DFT results

ScGa3O6 [Cm] by DFT (r2SCAN) -> formation energy -2.51 eV per atom
Ni3ScF15 [P-1], NM calculation by DFT (r2SCAN) -> formation energy -2.06 eV per atom